Computed values

AlN, Si-on-Al substitution complexed with a Sc-on-Al substitution, C1-symmetric defect with net charge -1 by r2SCAN -> mean distance from Si to 3 N neighbours (for the defect's Si) 1.805 Å, net spin moment 0 μB